DFT results

| Compound | Space group | System | Method | Remark | Result |
|---|---|---|---|---|---|
| gas-phase dissociative electron attachment e⁻ + GeH2(SMe2) → GeH2⁻ + Me2S | - | - | ωB97M-V//ωB97X-D3(BJ) | not checked against measurements | thermochemical threshold energy at 0 K -0.08 eV |
| a-InGaZnO₄ cooled at a rate of 270 × 10¹² K/s | - | O atom (bonded to 1 In, 2 Ga and 1 Zn; 2.67 Å from the defect) at an O vacancy (charge +2; the missing O was bonded to 2 In, 1 Ga and 1 Zn; nearest metals In at 2.3 Å, Zn at 2.5 Å, In at 3.0 Å, Ga at 3.3 Å and Ga at 3.4 Å) | r2SCAN meta-GGA | not checked against measurements; a learned potential made the glass; includes a lasting rearrangement of the glass; without the cell's charged background, about 0.2 eV higher per unit of positive charge; with the core hole its sign may differ | initial-state O 1s binding-energy shift (relative to its element's mean in the defect-free film) 1.00 eV; initial-state O 1s binding-energy shift (relative to the same atom without the defect) 0.40 eV |
| beta-Ga₂O₃ | - | interstitial H atom paired with a vacancy on the O sublattice, charge +1, on the O site with 3 Ga at 1.84 to 1.94 Å, atom: O with 4 Ga at 1.92 to 2.08 Å, 2.5 Å from the defect | PBEsol ΔSCF on r2SCAN geometries | such values missed their lab check; the H fills the vacancy | core-level O 1s binding-energy shift (relative to the same site in the perfect crystal) 0.68 eV; core-level O 1s binding-energy shift (relative to the mean over O's sites in the perfect crystal) 0.79 eV |
| Sn substituting for Al at the Σ3 (112)[1-10] symmetric tilt grain boundary in CsCl-type RuAl | - | 1.15 solute atoms per nm² | r2SCAN + Landauer transport | this method missed its lab check on pure metals' clean boundaries; may not be converged | specific resistance added to the clean boundary's -0.017 fΩ m²; specific resistance 0.638 fΩ m²; mean electron reflection probability 46.5 %; Landauer conductance per area 0.7288 ×10¹⁵ S/m² |
| 4H-SiC | P6₃mc, no. 186 | substitutional O on the C site, 4H polytype, charge +1, spin 1/2, on the hexagonal site of C, about Cs symmetry, nucleus: C with 4 Si at 1.88 to 1.90 Å, 4.59 Å from the atom with the most spin, mean of 2 alike | HSE06 hybrid DFT | - | isotropic ¹³C hyperfine coupling a 18.4 MHz; axial ¹³C hyperfine coupling b (A∥ = a + 2b) 0.99 MHz; net spin on the atom (in its Voronoi cell) 0.012 electrons; net s spin on the atom (in its PAW sphere) 0.003 electrons; net p spin on the atom (in its PAW sphere) 0.005 electrons |
| Sn substituting for Ta in amorphous Ru₅₀Ta₅₀ | - | mean value over the sites sampled | RPBE on r2SCAN geometries | the same calculation in r2SCAN missed its lab check; a learned potential made the glass; only 2 sites gave a value; sites were chosen for an easy hop of the host's atom | activation energy of the vacancy hop relative to Ta's own (barrier difference less binding) -0.74 eV |
| gaseous CH2ClI | - | name: chloroiodomethane | r2SCAN-D4//ωB97X-D3(BJ) | - | adiabatic ionization energy 9.53 eV |
| amorphous Ga-Zn oxide (Ga:Zn = 5:1) | - | Ga atom (bonded to 4 O; to 5 O without the defect; 2.30 Å from the defect) at an O vacancy (charge 0; the missing O was bonded to 3 Ga; nearest metals Ga at 1.6 Å, Ga at 1.6 Å, Ga at 2.3 Å, Ga at 3.3 Å and Ga at 3.7 Å) | LAK on r2SCAN geometries | such values missed their lab check; a learned potential made the glass | quadrupole coupling C_Q of ⁷¹Ga 25.1 MHz |
| hydroxylated m-HfO₂(-111) surface (OH coverage: 2.3 nm⁻² terminal, 2.3 nm⁻² bridging) | - | band of the O-H stretch of hydrogen-bonded OH bonded to two Hf (the highest in wavenumber of 3 such; one mode per cell) at the reacting site after the step (O)2HfCl2* + H2O → (O)2HfCl(OH)* + HCl (earlier: HfCl4 binds at O-H and loses Cl as HCl, then the grafted group loses Cl as HCl to another O-H), slab model with a cell area of 1.3 nm² | rev-vdW-DF2 | the product may have lower forms | mean length of the stretching bonds 0.982 Å |
| originally adsorbate-free Ge(100) with buckled dimer rows in p(2×2) order, with 9.4 H nm⁻² added by adsorption | - | in-plane supercell area: 1.28 nm2 | rev-vdW-DF2//r2SCAN+rVV10 | a rebuilt layer, which a real surface needn't reach; r2SCAN+rVV10 missed its lab check on level shifts | shift of the vacuum level from the unmodified surface (against the potential deep in the slab) -0.06 eV |
| Cl substituting for Al at the coincidence interface of RuAl(110) with N-terminated TiN(111) | - | one solute atom per 1.64 nm², matched at 13:21 surface cells, rotated by 11.3°, TiN strained by 1.7% and -1.2% | r2SCAN meta-GGA | not checked against measurements; an idealized interface, with no sites tried inside the TiN; the host has moments that may be an artifact; may not be fully relaxed | free-surface segregation energy from a substitutional site in bulk RuAl (negative if bound) (solute on the RuAl fracture surface) -3.74 eV |
| TiN | Fm-3m, no. 225 | vacancy-mediated migration of Ru, at a N lattice site with a paired N vacancy, rich limits bounded by the pure elements or by spontaneously forming vacancies, no competing compounds included | RPBE on r2SCAN geometries | the same calculation in r2SCAN missed its lab check; diffusion in real samples may be far faster | activation energy of diffusion with equilibrium vacancies (Ti-rich) 2.32 eV; activation energy of diffusion with equilibrium vacancies (N-rich) 4.09 eV |
| monoclinic (P21/c) HfO₂ supercell with 12.5 Y atoms per 100 cation sites and 3.12 compensating vacancies per 100 O sites, with the dopants filling consecutive cation planes stacked along [001] of the polar phase | - | unstrained Hf₂₈Y₄O₆₂ supercell | HSE06 hybrid DFT | not checked against measurements | shortest edge of the pseudocubic cell 5.163 Å; middle edge of the pseudocubic cell 5.192 Å; longest edge of the pseudocubic cell 5.324 Å |
| Al4Ca | I4/mmm | 0.2 at.% excess Ca | RPBE + transition-state theory with r2SCAN vibrations | the same calculation in r2SCAN missed its lab check on diffusion in compounds; a lower path may exist | Arrhenius activation energy at 300 °C of the net-transport (not tracer) diffusivity of Al (along c) 0.44 eV; log10 of the net-transport (not tracer) diffusivity of Al in cm²/s at 100 °C (along c) -9.5; log10 of the net-transport (not tracer) diffusivity of Al in cm²/s at 300 °C (along c) -7.4; log10 of the net-transport (not tracer) diffusivity of Al in cm²/s at 400 °C (along c) -6.8 |
| reaction Sb(CF₃)(g) + e⁻ → Sb(g) + CF₃⁺(g) + 2e⁻ | - | - | ωB97M-V//ωB97X-D3(BJ) | not checked against measurements | thermochemical threshold energy at 0 K 11.04 eV |
| (Mg, Ti)-codoped w-AlN with Mg on 16.7% and Ti on 16.7% of cation sites | - | (0001) film, equibiaxial strain +2%, one SQS realization, cell contents Al₃₂Mg₈Ti₈N₄₈ | r2SCAN+rVV10 | - | mean Bader charge of Al 2.49 e; mean Bader charge of Mg 1.70 e; mean Bader charge of Ti 2.04 e; mean Bader charge of N -2.29 e |
| AlN | - | interstitial O atom, charge -1, spin 1/2, about Cs symmetry, nucleus: Al with 5 N at 1.92 to 2.05 Å, 2.05 Å from the atom with the most spin | HSE06 hybrid DFT | this charge is never the stable one; the isotropic part lacks core polarization | principal ²⁷Al hyperfine value (smallest in size) -6.96 MHz; principal ²⁷Al hyperfine value (middle in size) -22.0 MHz; principal ²⁷Al hyperfine value (largest in size) -22.5 MHz |
| gaseous SnCl(NMe2) | - | name: chloro(dimethylamido)tin | PBE0-D3(BJ)//ωB97X-D3(BJ) | not checked against measurements; a structure keeps a stray imaginary mode | adiabatic ionization energy 7.75 eV |
| tetragonal (P42/nmc) Hf0.5Zr0.5O2 with Gd on 6.25% of the cation sites and compensating vacancies on 1.56% of the O sites | - | clamped to the polar phase's (001) plane at 0% biaxial strain, in its own lowest orientation, one quasi-random Hf15Zr15Gd2O63 cell | HSE06 on r2SCAN+rVV10 geometries | the same calculation in r2SCAN+rVV10 missed its lab check | energy relative to the polar Pca21 film 26.4 meV per formula unit |
| Pt(MeCp)Me3 adsorbed on a free monolayer of MoS2 | - | adsorbed without dissociation, 0.72/nm² | r2SCAN+rVV10 | not checked against measurements | adsorption energy (negative if bound) -0.56 eV |
| an O vacancy with added S near the interface of amorphous Al2O3 on amorphous InGaZnO4 | - | 5.1 Å into the amorphous Al2O3 from interface 1 | HSE06 hybrid DFT | one site in one model; a metastable level; this method missed its lab check | transition level above valence band of amorphous InGaZnO4 (+3/+2) 0.40 eV; transition level above valence band of amorphous InGaZnO4 (+2/+1) 2.55 eV; transition level above valence band of amorphous InGaZnO4 (+1/0) 1.28 eV |
| gaseous SiBr(NMe2)⁺ | - | doublet, cation of: bromo(dimethylamido)silicon | ωB97X-D3(BJ) | - | zero-point energy 2.324 eV |
| amorphous SiO2 with 4.1 OH per nm² | - | Cl atom (in a molecule with no bond to the surface; bonded to Hf; accepting 2 H bonds from O) of intact adsorbed HfCp2Cl2, coverage 0.69 per nm² | r2SCAN on r2SCAN+rVV10 geometries | one small patch, and a learned potential made the glass; the surface is metastable, as it has a lower form | Bader charge of Cl (ground state) -0.68 e; Bader charge of Cl (with the core hole, counting its charge) 0.02 e; adsorbate's gain of Bader electrons with the core hole (which overstates the charge transfer) 0.10 |
| H-terminated Si₀.₅Ge₀.₅(100)-(2×1) surface with one H per dimer atom | - | etch step (*Ge)(*GeH)(*Si)SiH + Cl2(g) → (*Ge)(*Si)SiHCl + *GeHCl (Cl2 breaking the Si-Ge dimer bond), one Si at the site coordinated before the step to H at 1.49 Å, Si at 2.36 Å and Ge at 2.40 and 2.45 Å, 1.22 nm² simulation cell | transition-state theory on r2SCAN+rVV10 | this method missed its lab check on barriers; a lower path may exist; one random arrangement of the alloy | log10 of the rate of crossing the barrier in s⁻¹ (from the gas at 1 Torr, per free site, 25 °C) 1.6; log10 of the rate of crossing the barrier in s⁻¹ (from the gas at 1 Torr, per free site, 250 °C) 2.2; log10 of the rate of crossing the barrier in s⁻¹ (from the gas at 1 Torr, per free site, 600 °C) 2.7; log10 of the rate constant of crossing the barrier in s⁻¹ (from the adsorbed state, 25 °C) 7.5; log10 of the rate constant of crossing the barrier in s⁻¹ (from the adsorbed state, 250 °C) 9.6; log10 of the rate constant of crossing the barrier in s⁻¹ (from the adsorbed state, 600 °C) 10.8 |
| CH₃CHCHC* dissociation to CH₃CCHC* + H* at the (10-11) surface of ruthenium | - | - | harmonic transition-state theory on optB88-vdW//rev-vdW-DF2 | the same calculation in rev-vdW-DF2 missed its lab check on barriers | log10 of the forward rate constant in s⁻¹ (200 °C) 9.7; log10 of the forward rate constant in s⁻¹ (300 °C) 10.3; log10 of the forward rate constant in s⁻¹ (400 °C) 10.7; log10 of the backward rate constant in s⁻¹ (300 °C, per site at unit coverages) 7.3 |
| fluorinated α-Al2O3(0001), with 10.2 F per nm² | - | reaction Al(acac)2* + F* + Sn(acac)2(g) → Al(acac)3* + SnF(acac)(g) at a top Al atom (originally bonded to 3 F and 3 O), in a rebuilt form of the surface, 1.37 nm² cell | HSE06-D3(BJ)//r2SCAN+rVV10 | not checked against measurements; a state may be metastable; crowded by its periodic images; the starting site has a lower form; the surface has many rebuilt forms, and lower ones may exist | reaction energy of the ligand's uptake -0.07 eV |
| Σ3 (111)[1-10] symmetric tilt grain boundary in bcc W | - | 30-site bicrystal, 4.5 Å wide at its narrowest, GBs every 14 Å, 450 eV basis cutoff, strained along the GB normal at 0 K with lateral lattice constants fixed, ε = 0 at the pristine bicrystal length, positive = tensile | r2SCAN meta-GGA | not fully relaxed | normal stress (at 24% strain) 29.9 GPa |
| Zn(C₂H₅)F* fragmentation step giving ZnF* + C₂H₅* on an Mo(110) slab | - | - | optB88-vdW//rev-vdW-DF2 | this method puts whole depositions too far uphill | reaction energy (each species adsorbed separately) -0.83 eV |
| initially bare Si(100), with buckled dimers (p(2×2)), then modified (added F: 5.1 per nm²) | - | recoil ejection of F from the surface, kick along the outward normal to the F atom, which has 1 F-Si bond to the surface and is outermost, 1.18 nm² cell at 0 K, one trajectory after a recoil of 6.887 eV | r2SCAN molecular dynamics | - | kinetic energy of the F along the normal (at 6.74 fs) 5.22 eV; kinetic energy of the F along the normal (at 14.88 fs) 3.26 eV; kinetic energy of the F along the normal (at 25.3 fs) 1.89 eV; kinetic energy of the F along the normal (at 36.26 fs) 1.25 eV; kinetic energy of the F along the normal (at 52.2 fs) 0.87 eV |
| reaction C6H6* → CHCHCHCHCHCH* on Rh(111) | - | - | harmonic transition-state theory on r2SCAN+rVV10//rev-vdW-DF2 | the same calculation in rev-vdW-DF2 missed its lab check on barriers; the slab's lower magnetic state isn't used | log10 of the forward rate constant in s⁻¹ (200 °C) -1.8; log10 of the forward rate constant in s⁻¹ (300 °C) 0.9; log10 of the forward rate constant in s⁻¹ (400 °C) 2.8; log10 of the backward rate constant in s⁻¹ (300 °C) 7.3; log10 of the reaction probability per collision from the gas (300 °C) 0.0 |
| the reaction AlBrI3* → AlI3* + Br* on Al-terminated Al3Ta(110) | - | - | harmonic transition-state theory on RPBE//rev-vdW-DF2 | a bond is so stretched that an adsorbate may be little more than its pieces | log10 of the forward rate constant in s⁻¹ (200 °C) 11.8; log10 of the forward rate constant in s⁻¹ (300 °C) 11.9; log10 of the forward rate constant in s⁻¹ (400 °C) 11.9 |
| β-Si₃N₄ (0001) with surface densities of 6.0 nm⁻² for NH₂ and 6.0 nm⁻² for NH | - | Hf atom (in C12H27HfO3; bonded to 3 O, and to 2 N of the surface) of the adsorbed product of the step N-H* + Hf(OtBu)4 → N-Hf(OtBu)3* + tBuOH, 0.67 nm⁻² coverage | r2SCAN on r2SCAN+rVV10 geometries | the product may have lower forms | Bader charge of Hf (ground state) 2.54 e; Bader charge of Hf (with the core hole, counting its charge) 2.64 e; adsorbate's gain of Bader electrons with the core hole (which overstates the charge transfer) 0.34 |